Ru self-diffusion in bulk hcp Ru by GGA-PBEsol (remark: the same calculation in r2SCAN missed its lab check) -> ruthenium vacancy formation energy 3.11 eV, ruthenium self-interstitial formation energy 9.16 eV